Calculated properties

compound	symmetry	case	functional	remark	result
CpHf(NMe2)3/W(110) (clean surface)	-	molecular adsorbate, areal density 0.88 nm⁻²	r2SCAN+rVV10	partly dissociated, with a bond stretched by over 18%	E_def(surface) 0.90 eV; E(adsorbate in adsorbed geometry) − E(relaxed free adsorbate) 7.09 eV; E_int between the deformed adsorbate and surface -12.35 eV
the gas-phase dissociative electron attachment e⁻ + SnH3(hmds) → SnH2(hmds) + H⁻	-	hmds: bis(trimethylsilyl)amido	ωB97M-V//ωB97X-D3(BJ)	not checked against measurements	thermochemical onset at 0 K 2.36 eV
N on O's site near the interface of amorphous HfO2 on amorphous InGaZn4O7	-	4.0 Å into the amorphous InGaZn4O7 from interface 2, at a site bonded to 1 Ga + 2 Zn	r2SCAN	one site in one model; not converged with the cell's size; the same calculation in HSE06 missed its lab check	effective U for charge state +2 0.98 eV; effective U for charge state +1 -0.48 eV; effective U for charge state 0 0.52 eV
bixbyite In2O3	Ia-3	N on O's site next to Zn on In's site, in its lowest form at each charge	HSE06	the supercell may bias an open shell's anisotropy; not checked against measurements	minimum principal component of the elastic dipole tensor, charge state +3, Fermi level at the valence band maximum (positive for expansion) 7.9 eV; intermediate principal component of the defect elastic dipole in charge state +3, Fermi energy at the valence-band maximum, positive for a defect that expands the host 11.0 eV; maximum eigenvalue of the elastic dipole tensor P_ij for q = +3 and E_F = E_VBM (positive = expansive) 17.2 eV
NH2/NH-terminated β-Si3N4(0001) (6.0 and 6.0 nm⁻², respectively)	-	reaction N-SiH3* + N2H4 → N-SiH2(NHNH2)* + H2 (co-reactant's ligand exchange; following N-H* + SiH3(NiPr2) → N-SiH3* + HNiPr2; the grafted Si is bonded to one NH of the surface), 1.50 nm² surface cell	RPBE//r2SCAN+rVV10	r2SCAN+rVV10 missed its lab check on barriers; a higher saddle may lie on the way; the saddle covers only a later part of the step; the saddle covers only part of the step	E_a,rev (from adsorbed products) 1.47 eV
gas-phase dissociative electron attachment e⁻ + ZnH(NHtBu) → Zn(NHtBu)⁻ + H	-	-	CCSD(T)//ωB97X-D3(BJ)	not checked against measurements	thermochemical onset at 0 K 2.19 eV
(101) surface of α-cristobalite SiO2 with 4.9 Q³ silanols per nm²	-	reaction In-O-H* + SiMe3(NMe2) → In-O-SiMe3* + HNMe2 (next cycle's ligand exchange; following O-H* + InMe3 → O-InMe2* + CH4 and then O-InMe2* + H2O → O-InMe(OH)* + CH4 and then O-InMe(OH)* + H2O → O-In(OH)2* + CH4; the grafted In is bonded to one O and one OH of the surface), 1.63 nm² surface cell	r2SCAN+rVV10	this method missed its lab check on barriers; a higher saddle may lie on the way; a lower path may exist; the saddle covers only a later part of the step; the saddle covers only part of the step; the starting surface has a lower form	E_a,rev (from adsorbed products) 1.39 eV
surface reaction Pt(CH3)2(CO)2* → Pt(CH2)(CH3)(CO)2* + H* over PtSi(011), Si-terminated, axes b < a < c, with a preadsorbed Cl density of 5.7 per nm²	-	1.58 nm² surface supercell	rev-vdW-DF2	this method missed its lab check on clean surfaces' barriers; the surface itself rearranges; it binds differently on the clean surface	transition-state destabilization relative to the clean surface, both energies referenced to the gas (positive = less stable) 1.95 eV
4H-SiC	P6_3mc, hexagonal	Be-Sc pair (Be(Si)–Sc(Si)), 4H polytype, charge -2, spin 1/2, on the hexagonal site of Si and the quasi-cubic site of Si, about Cs symmetry, nucleus: C with 4 Si at 1.86 to 1.91 Å, 2.81 Å from the atom with the most spin, mean of 2 alike	r2SCAN on HSE06 geometries	in a test radical the isotropic part was over 25% off the all-electron value	¹³C Fermi contact term a 19.5 MHz; dipolar ¹³C hyperfine coupling constant T (A∥ = a_iso + 2T) 5.05 MHz
monoclinic HfO2	-	C-Nb pair (C(O)–Nb(Hf)), charge 0, spin 1/2, on the O site with 4 Hf at a mean 2.20 Å, about C1 symmetry, nucleus: Hf with 6 O at 2.03 to 2.28 Å and 1 C at 2.26 Å, 2.26 Å from the atom with the most spin	r2SCAN on HSE06 geometries	this charge is never the stable one	Voronoi spin population of the atom 0.020 electrons
normal spinel MgAl2O4	-	vanadium incorporated on the Mg sublattice	r2SCAN with HSE06 band edges	a further charge may be stable; a charge may not be stable; this method missed its lab check	lowest thermodynamically stable charge state -1 e
bare Cu(100)	-	W atom (in Cl4W; bonded to 4 Cl, and to 3 Cu of the surface) of the adsorbed product of the step WCl5 → WCl4* + Cl*, coverage 0.99 per nm²	RPBE ΔSCF on r2SCAN+rVV10 geometries	its lab check passed, but had no case like this; may be in another magnetic state; its calibration, in a metal, may not carry over; the product may have lower forms; less sure for a transition metal in a compound	W 4f7/2 core-level binding energy (CLBE, Fermi-level reference, aligned to one measured peak) 31.56 eV
bare anatase TiO2(101)	-	N atom (bonded to N, and to Ti of the surface) of intact adsorbed N2O, coverage 0.86 per nm²	r2SCAN on r2SCAN+rVV10 geometries	-	ground-state q_Bader(N) 0.28 e
interfacial As-vacancy–2F complex at the Al2O3/GaAs(001) interface with Ga termination	-	interface 1 (cation-terminated upper (001) face of GaAs under Al2O3), 1.7 Å into GaAs	HISS	one site in one model; the defect moves or rebonds away from this site; includes a wider rearrangement of the stack; not checked against measurements	binding energy against dissociation into 2 free F atoms (positive = bound), with charge 0 conserved 9.97 eV
borophosphosilicate glass (BPSG) with 3 B and 2 P atoms per 14 Si atoms (Si28B6P4O75 cell)	-	reaction B-O + H2S → B-SH + H-O of one molecule with one B-O bond, transition-state structure at a typical bond of length 1.36 Å, where the B under attack has 3 O neighbors and the departing O has 1 B and 1 Si, at 137° to the bond	r2SCAN+rVV10	the glass is a bond-switching model; the attacked bond doesn't fully break	atoms-in-molecules (AIM) charge on the B undergoing attack 2.33 e; Bader charge of the leaving oxygen -1.54 e; Bader charge on the S atom of the molecule -0.40 e; Bader effective charge of the H atom that undergoes transfer 0.52 e
cation-codoped polar orthorhombic ZrO2 containing Ba (3.12% of cation sites) and W (3.12% of cation sites)	-	at zero stress, single quasirandom Zr30BaWO64 supercell without domain walls, tensor axes: 1 long axis, 3 along P (P = 0 in fluorite)	LDA	not checked against measurements	elastic constant C11 355 GPa; elastic constant C22 370 GPa; elastic constant C33 332 GPa; elastic constant C23 132 GPa; elastic constant C13 111 GPa; elastic constant C12 151 GPa
W(CO)6 on the bare nickel (111) surface	-	molecular adsorbate, areal density 1.20 nm⁻²	r2SCAN+rVV10	at best metastable, as a reacted form is lower in r2SCAN+rVV10	minimum C-Ni distance between adsorbate C and surface Ni 1.80 Å; minimum O-Ni distance between adsorbate O and surface Ni 2.13 Å; largest change in W-C bond length on adsorption 0.192 Å; largest change in C-O bond length on adsorption 0.066 Å
in-plane H diffusion in the Σ5 (210)/[001] symmetric tilt GB of BCC Mo	-	-	RPBE	the same calculation in r2SCAN missed its lab check	H_i migration barrier, [001] direction 0.27 eV; H_i migration barrier, [1-20] direction 0.71 eV
wurtzite AlN	P6_3mc, hexagonal	Hf-S pair (Hf(Al)–S(N)), charge 0, spin 1, about C3v symmetry, nucleus: N with 4 Al at 1.93 to 1.96 Å and 1 Hf at 2.45 Å, 2.45 Å from the atom with the most spin	r2SCAN on HSE06 geometries	in a test radical the isotropic part was over 25% off the all-electron value	¹⁴N isotropic hyperfine coupling constant -0.09 MHz; ¹⁴N anisotropic hyperfine constant b (A∥ = a + 2b) -0.48 MHz
aqueous-phase [Mn(C2H5O7P2)(H2O)4]−	-	octahedral, sextet, ligand bound by 2 phosphoryl O, protonated at alcohol O and phosphoryl O; ligand, in any protonation state: 1-hydroxyethane-1,1-diphosphonate	B3LYP-D4/C-PCM with no outer waters	-	d(O–H) of the most positively charged hydrogen 0.971 Å; vibrational zero-point energy 506.9 kJ/mol; number of atoms coordinated to Mn 6
the gas-phase ligand exchange W(CH3)3Cl3 + Al(CH3)3 → W(CH3)4Cl2 + Al(CH3)2Cl	-	-	PW6B95-D3(BJ)//ωB97X-D3(BJ)	not checked against measurements	enthalpy change from reactants to products at 298 K -56.2 kJ/mol
fully Cl-covered Si(111) (one terminal Cl per top Si)	-	F atom (bonded to Si of the surface; F-surface Si 1.60 Å) of reacted ClF3 (split into Cl (on Si), 2 × F (on Si) and Cl2FSi (with Cl2Si from the slab, with no bond to the surface)), adsorbate coverage of 0.87 per nm²	r2SCAN on r2SCAN+rVV10 geometries	other products may be lower	ground-state q_Bader(F) -0.85 e; QTAIM charge of F in the presence of the core hole, including the hole's charge -0.05 e; adsorbate Bader electron gain in the core-hole state (overstates charge transfer) 0.23
HF adsorbed on Si-terminated tetragonal WSi2(112) precovered with 14.5 F per nm²	-	1.24 nm² cell	r2SCAN+rVV10//rev-vdW-DF2	the same calculation in rev-vdW-DF2 missed its lab check on clean surfaces; the surface itself rearranges; the layer rearranges into a lower form than its reference; the layer has a lower arrangement that the search missed; may include a further rebuilding of the surface	binding energy to the surface (negative if bound) -0.38 eV; change in adsorption energy relative to the clean surface (positive = weaker binding) -0.07 eV
two-dimensional NbOF2 monolayer with the NbOI2-type lattice	-	in a form with the cell's two metals shifted opposite ways, on its own relaxed lattice	LDA	not checked against measurements; rough, as the gap is nearly or fully closed; it has no polar well	ΔE relative to the polar phase -4.48 meV per 8-atom cell